* amorphous In-Ga-Zn-O (In:Ga:Zn = 2:3:1), O vacancy (charge +1; the missing O was bonded to 2 In and 1 Ga; nearest metals Ga at 1.6 Å, In at 2.5 Å, In at 2.6 Å, Zn at 2.9 Å and Ga at 2.9 Å): DFT-r2SCAN (remark: not checked against measurements; a learned potential made the glass; this form is never the stable one in HSE06) overall ESR hyperfine broadening from In, Ga and H nuclei (standard deviation σ) 100.6 mT, standard deviation σ of the entire In, Ga and H hyperfine pattern in ESR after removing the nucleus with the largest contribution 61.5 mT, effective fraction of the ~170-atom cell over which the spin is delocalised (participation ratio) 0.041
* clean (001) surface of silicon with 2×1 periodicity, reaction PCl3(g) → PCl2* + Cl* (dissociative adsorption; the two halves go to opposite ends of two neighbouring dimers) at whichever two nearby dimer atoms give the lowest path (bare Si and bare Si), 2.36 nm² slab cell: r2SCAN+rVV10 (remark: not checked against measurements) adsorption energy before reaction (negative if bound) -0.99 eV, reaction energy with the separated reactants as the zero of energy, to the product -2.94 eV, energy of reaction from isolated reactants to product, at the best site identified -3.13 eV
* gaseous Zr(OMe)4(NH3): PBE0-D3(BJ) shortest centre–ligand Zr–O bond length 1.928 Å, maximum Zr-O distance between the central atom and its ligands 1.971 Å, interatomic distance between the central zirconium atom and the nitrogen atom of the ligand 2.458 Å, IAO net atomic charge on the central zirconium atom 1.62 e, net atomic charge of the central zirconium atom by Bader partitioning 2.65 e
* reaction of TiF4 with CH3OH to form Ti(CH3O)F3 and HF in the gas phase: r2SCAN-D4//ωB97X-D3(BJ) (remark: the same calculation in ωB97M-V missed its lab check on transition metals' reaction enthalpies) 298 K reaction enthalpy 22.5 kJ/mol
* dissociation of CH3CH* into CH3C* and H* on the Si-terminated TiSi(210) surface (lattice parameters b < c < a): optB88-vdW//rev-vdW-DF2 (remark: not checked against measurements) reaction energy with each species adsorbed separately 0.39 eV
* monoclinic ZrO2 (space group P21/c), Er on Zr's site: DFT-r2SCAN erbium Bader net charge at a total defect charge of -1 2.20 e
* glassy TiO2, one Ar atom, site of lowest insertion energy in one supercell, nearest atom of the unperturbed glass 2.11 Å from its center, tightest contact Ar–O 2.61 Å: rev-vdW-DF2 on r2SCAN+rVV10 geometries (remark: not checked against measurements; a learned potential made the glass) incorporation energy relative to the isolated gas species (negative if bound) 1.28 eV
* SiH3(NMe2) adsorbed on fluorinated bixbyite Y2O3(111), with 3.1 bridging F per nm², coverage 0.52 per nm², intact: r2SCAN+rVV10 minimum N-Y distance between adsorbate N and surface Y 2.64 Å, minimum H-Y distance between adsorbate H and surface Y 2.26 Å, minimum Si-O distance between adsorbate Si and surface O 1.70 Å, maximum change in Si–H bond length upon adsorption 0.112 Å, maximum change in Si–N bond length upon adsorption 0.097 Å, maximum change in C–N bond length upon adsorption 0.021 Å
* CO adsorption on Ge(100)-2×1 with a single Cl on each atom of every dimer, adsorbed without dissociation, 0.78/nm²: RPBE-D3//r2SCAN+rVV10 (remark: not checked against measurements) adsorption energy, defined as E(adsorbate/surface) − E(surface) − E(free adsorbate) -0.10 eV
* non-crystalline InGaZnO4 formed by cooling at 3 kelvin per picosecond, O atom (neighbours Ga at 1.88 Å (which has 4 O), Ga at 2.00 Å (3 O), Zn at 2.08 Å (4 O), Zn at 2.30 Å (4 O); 2.47 Å from the defect) at an O vacancy (charge 0; the missing O was bonded to 2 Ga and 2 Zn; nearest metals Ga at 1.5 Å, Zn at 1.8 Å, Zn at 1.9 Å, Ga at 2.4 Å and Zn at 3.5 Å), broadening of 1 eV, energy axis shifted so the ZnO peak matches experiment: r2SCAN with half a core hole (remark: not checked against measurements; a learned potential made the glass) oxygen K-shell absorption cross-section σ at the spectrum's only peak 1.39 Mb
* HfO2 (space group Pca21, orthorhombic), C at the O position next to a vacant O site (CO–VO), charge -1, spin 1/2, on the O site with 3 Hf at a mean 2.10 Å and the O site with 4 Hf at a mean 2.18 Å, about C1 symmetry, nucleus: Hf with 5 O at 2.09 to 2.22 Å and 1 C at 2.10 Å, 3.91 Å from the atom with the most spin: r2SCAN on HSE06 geometries (remark: hardly checked against measurements for such a metal; this charge is never the stable one; the electron may be partly the host's own; the orbital term is left out, and may be large; the isotropic part lacks core polarization) isotropic hyperfine coupling constant of ¹⁷⁷Hf 26.7 MHz, ¹⁷⁷Hf anisotropic hyperfine parameter b (A∥ = a + 2b) 5.14 MHz
* gas-phase dissociative electron attachment e⁻ + C5F10O → i-C3F7⁻ + CF3CO, parent molecule: perfluoro(3-methyl-2-butanone): ωB97M-V//ωB97X-D3(BJ) (remark: not checked against measurements) 0 K thermochemical limit for the reaction 0.72 eV
* amorphous In-Ga-Zn oxide (In:Ga:Zn = 4:1:1), Ga atom (bonded to 5 O; 3.24 Å from the defect) at an O vacancy (charge +2; the missing O was bonded to 3 In and 1 Zn; nearest metals Zn at 2.1 Å, In at 2.4 Å, In at 2.7 Å, In at 2.8 Å and Ga at 3.2 Å): LAK on r2SCAN geometries (remark: such values missed their lab check; a learned potential made the glass; includes a lasting rearrangement of the glass; the sign means little, as η is near 1) gallium-71 quadrupolar coupling C_Q -15.0 MHz
* elementary step CHOH* + * → CH* + OH* on Pt(111): harmonic transition-state theory on RPBE//rev-vdW-DF2 log₁₀ of the forward rate constant k_f (s⁻¹) at 200 °C 0.7, log₁₀ of the forward rate constant k_f (s⁻¹) at 300 °C 2.9, log₁₀ of the forward rate constant k_f (s⁻¹) at 400 °C 4.4, log10 of the reverse reaction rate per site in s⁻¹ at unit coverages and 300 °C 6.2
* gaseous MoHF2⁻, quintet, anion of: difluorohydridomolybdenum: ωB97X-D3(BJ) Hirshfeld partial charge on molybdenum 0.16 e, Hirshfeld partial charge on hydrogen -0.23 e, q_Hirshfeld per F atom -0.46 e, integrated spin density on the Mo atom (Hirshfeld partitioning) 3.73, integrated spin density on the H atom (Hirshfeld partitioning) 0.04, Hirshfeld spin on each F 0.12
* a 6-atom Ru cluster on bare θ-TaN(0001), ending in Ta, lowest form found, unreacted with the surface: DFT-PBEsol (remark: the same calculation in r2SCAN+rVV10 missed its lab check; a larger cell may hold a lower, longer shape) E_(N−1) + E_1 − E_N (adsorbed clusters and isolated adatom) 0.08 eV, dissociation energy into adsorbed 4-atom and 2-atom clusters 0.30 eV
* amorphous In-Ga-Zn-O (In:Ga:Zn = 2:2:1), O atom (bonded to 2 Ga and 1 Zn; 3.20 Å from the defect) at interstitial H (charge +1; as a hydroxyl; nearest metals Ga at 2.3 Å, Ga at 2.5 Å, Zn at 2.6 Å, In at 2.7 Å and Zn at 3.2 Å): HSE06 on r2SCAN geometries (remark: such values missed their lab check; a learned potential made the glass) ¹⁷O quadrupolar coupling constant C_Q 5.14 MHz
* polar orthorhombic ZrO2 (space group Pca2_1) with 12.5% of the cations replaced by Gd and 12.5% by Ta, fully relaxed, single Zr24Gd4Ta4O64 SQS: r2SCAN+rVV10 one third of the trace of the static dielectric tensor at fixed strain 26.8, ε_a at fixed strain (static, long axis) 22.3, clamped static relative permittivity along b 29.0, κ along the polar axis c (static, fixed strain) 29.2
* amorphous oxide of In and Zn in the atomic ratio 1:3, Zn atom (bonded to 4 O at 1.92 to 2.01 Å), quenched, defect-free, sample ID 1: HSE06 on r2SCAN geometries (remark: such values missed their lab check; a learned potential made the glass; the sign means little, as η is near 1) zinc-67 quadrupolar coupling C_Q -11.2 MHz
* clean Al0.5Ga0.5As (110), reaction AsH3(g) → AsH2* + H* (dissociative adsorption; AsH2 goes to the Ga atom and H to the As atom) at two bonded surface atoms (bare Ga and bare As), 1.36 nm² slab cell: r2SCAN+rVV10 (remark: one random arrangement of the alloy) ZPE(TS) − ZPE(adsorbed state) -0.10 eV, ZPE correction to the apparent activation barrier, measured from the separated reactants -0.04 eV, zero-point vibrational contribution to ΔE_ads in the pre-reaction state 0.06 eV, zero-point energy correction to the reaction energy from the separated reactants to the product 0.04 eV
* near-interface O vacancy in GeO2/Ge(001), 0.6 Å into the amorphous GeO2 from interface 1, total charge +1, reaction: among the atoms of Ge-H-Ge, a step that breaks Ge-H and forms Ge-Ge and O-H: r2SCAN + transition-state theory with a kT/h prefactor (remark: one path at one site in one model; a more direct path may be much lower; may include a change elsewhere in the stack; more than one step, with one saddle converged; the products have a lower arrangement; not checked against measurements) log10(k_rev/s⁻¹) with zero-point energy correction at 125 °C 2.5, log10(k_rev/s⁻¹) with zero-point energy correction at 400 °C 7.0
* zinc blende GeSi, Sb at the Ge position (SbGe), ordered model, q = +1, n_def = 1×10²⁰ cm⁻³, without phonon-carrier scattering: PBEsol (partly with r2SCAN force constants) + T-matrix and Boltzmann transport (remark: the same calculation in r2SCAN missed its lab check on dopants that give free carriers; the real, disordered material conducts heat much less well) average inverse phonon lifetime due to defects at 0.5 THz 0.0062 ns⁻¹, average inverse phonon lifetime due to defects at 1 THz 0.13 ns⁻¹, average inverse phonon lifetime due to defects at 1.5 THz 1.1 ns⁻¹, average inverse phonon lifetime due to defects at 2 THz 12 ns⁻¹, average inverse phonon lifetime due to defects at 3 THz 31 ns⁻¹, average inverse phonon lifetime due to defects at 4 THz 22 ns⁻¹
* cyclo-CH2CH2CH2CH2CH adsorbed on Ir(211): rev-vdW-DF2 net Bader charge of the adsorbate 0.01 e, ΔΦ_ads at an area of 1.09 nm² per adsorbate -1.06 eV, ω_max of the adsorbate (harmonic) 3007 cm^-1
* interstitial H at the Σ5 (310)[001] symmetric tilt grain boundary in L12 Al3Sc, 0.95 solute atoms per nm²: LAK + Landauer transport (remark: the same calculation in r2SCAN missed its lab check on pure metals' clean boundaries; may not be converged) solute-induced increase in specific grain boundary resistance 0.070 fΩ m², specific resistance 1.88 fΩ m², mean reflection coefficient for electrons 52.1 %, G/A (Landauer) 0.2767 ×10¹⁵ S/m²
* tetragonal (P42/nmc) HfO2 with Y on 6.25% of the cation sites and compensating vacancies on 1.56% of the O sites, clamped to the polar phase's (111) plane at +3% biaxial strain, in its own lowest orientation, one quasi-random Hf30Y2O63 cell: DFT (LDA) (remark: the same calculation in r2SCAN+rVV10 missed its lab check; the tetragonal cell is distorted, and is tetragonal only on average) one third of the trace of the static dielectric tensor at fixed strain 26.4, clamped out-of-plane static dielectric constant, with the fourfold axis tilted about 55° from the normal 22.0, lowest eigenvalue of the clamped static dielectric tensor 19.9, middle eigenvalue of the static dielectric tensor at fixed strain 26.4, highest principal static relative permittivity at constant strain 33.0
* the reaction CH2CH* → CH2* + CH* on Si-terminated Mo5Si3(110): r2SCAN+rVV10//rev-vdW-DF2 (remark: not checked against measurements) reaction energy with each species adsorbed separately -0.21 eV
* tetragonal (P42/nmc) HfO2 with Ge on 18.8% of the cation sites, stress-free, one quasi-random Hf26Ge6O64 cell: DFT-PBEsol (remark: the same calculation in r2SCAN+rVV10 missed its lab check; the tetragonal cell is distorted, and is tetragonal only on average) one third of the trace of the static dielectric tensor at fixed strain 27.9, lowest eigenvalue of the clamped static dielectric tensor 17.1, middle eigenvalue of the static dielectric tensor at fixed strain 26.5, highest principal static relative permittivity at constant strain 40.2
* gas-phase dissociative electron attachment e⁻ + TiCl3(StBu) → TiCl2(StBu) + Cl⁻: r2SCAN-D4//ωB97X-D3(BJ) (remark: not checked against measurements) 0 K thermochemical limit for the reaction 0.71 eV
* α-cristobalite SiO2(101) surface with 4.9 single silanol groups per nm², Si atom (in Cl4Si2; bonded to 3 Cl and Si) of the adsorbed product of the step O-Si(SiCl3)Cl2* + H → O-Si(SiCl3)Cl* + HCl (earlier: Si2Cl6 binds at O-H and loses Cl as HCl; SiCl3 = trichlorosilyl), surface concentration Γ = 0.61 nm⁻²: r2SCAN+rVV10 (remark: the product may have lower forms) shortest Si–Cl bond 2.04 Å, d_max(Si–Cl) 2.05 Å, bond length d(Si-Si) 2.36 Å, vertical position with respect to the top non-H surface atom prior to adsorption 2.1 Å
* cubic GaAs, C at the Ga position (CGa), q = -1: DFT-r2SCAN C displacement from the ideal lattice site 0.00 Å
* LaCu4P3 (space group P4/nmm, tetragonal), r2SCAN-relaxed structure: DFT-r2SCAN Sharvin conductance per unit area through the (001) plane 0.173 ×10¹⁵ S/m², Sharvin conductance per unit area through the (100) plane 0.221 ×10¹⁵ S/m², Sharvin conductance per unit area through the (110) plane 0.240 ×10¹⁵ S/m², Sharvin conductance per unit area through the (101) plane 0.231 ×10¹⁵ S/m², Sharvin conductance per unit area through the (111) plane 0.244 ×10¹⁵ S/m²
* non-centrosymmetric orthorhombic HfO2 (Pca2_1) with a cation-site Al fraction of 12.5%, a compensating O-site vacancy fraction of 3.12% and the dopants filling neighbouring cation sheets one at a time perpendicular to the a direction, σ = 0, Hf28Al4O62 cell, uniform +P → tetragonal → −P switching: HSE06 on r2SCAN+rVV10 geometries (remark: the tetragonal structure is distorted) calculated VBM–CBM gap (at the transition state) 5.8 eV